Within DFT (r2SCAN), orthorhombic MgSr4Si2N6 (Fddd) is found to have a conduction-band density-of-states effective mass of 0.38 m_0, a 300 K effective density of conduction-band states N_C of 6e+18 per cm³, an energy separation to the next conduction band of 0.45 eV, a hole effective mass of 1.8 m_0, a hole density-of-states effective mass of 5.6 m_0 and an effective density of states at the valence band edge at 300 K of 3.3e+20 per cm³. Within DFT (r2SCAN), monoclinic Sr3Ba2Si4 (P21/c) is found to have a ρλ figure of merit along the worst transport axis of 144 ×10⁻¹⁶ Ω m² and a spin polarization of the current of -15 %. Within DFT (r2SCAN), rhombohedral Tl6SeO12 (R-3) is found to have an enthalpy of formation of -0.7 eV atom⁻¹. Within DFT (r2SCAN), HgCrSeO6 (C2) is found to have an electron effective mass m* of 4.70 m_0.